{"formula": "the reaction RuCl2(CO)3* → RuCl2(CO)2* + CO* on Ru(0001) precovered with 3.9 CH3 per nm²", "case": "1.02 nm² cell", "xc": "RPBE//rev-vdW-DF2", "transition-state level on the energy profile, with the gas-phase reactant as zero [eV]": -1.57, "transition-state destabilization relative to the clean surface, both energies referenced to the gas (positive = less stable) [eV]": 0.93}
{"formula": "decomposition of adsorbed CH3OH to adsorbed CH3 and adsorbed OH on Mo(321) with 6.3 preadsorbed Br atoms per nm²", "case": "simulation cell of 1.11 nm² in the surface plane", "xc": "RPBE//rev-vdW-DF2", "remark": "a structure isn't fully relaxed; the layer rearranges into a higher form than its reference, and a lower one may exist; a lower path, on which other bonds change too, may exist; any barrier to entering the layer is left out", "transition-state level on the energy profile, with the gas-phase reactant as zero [eV]": 0.96}